{"compound": "hexagonal TmNi₃Ga₂", "space_group": "P6/mmm", "method": "r²SCAN", "remark": "4f levels left out", "calculated band gap [eV]": 0.0}